{"compound": "Ge2SbGaTe5", "space_group": "P3m1", "system": "+0.75% biaxial strain in the (0001) plane", "method": "DFT (LDA)", "calculated band-gap energy [eV]": 0.00}
{"compound": "VGaY₂O₇", "space_group": "Cm", "method": "SevenNet-l3i5 (machine-learned potential)", "polycrystalline shear modulus in the Voigt-Reuss-Hill approximation [GPa]": 36.56, "Young's modulus (Voigt–Reuss–Hill average) [GPa]": 98.59, "Voigt-Reuss-Hill Poisson ratio ν_VRH": 0.348, "polycrystalline P-wave velocity [km/s]": 6.154, "transverse elastic wave velocity in the polycrystal [km/s]": 2.970, "θD from elastic constants [K]": 403.5}
{"compound": "MoNb", "space_group": "Pm3̄m", "method": "DFT-PBEsol", "remark": "without LO-TO splitting", "highest optical phonon frequency at Γ [1/cm]": 258}
{"compound": "Fe₄InAgO₈", "space_group": "F4̄3m", "method": "DFT-PBE", "remark": "not the ground state; doubtful", "net spin moment [Bohr magnetons per atom]": 1.27}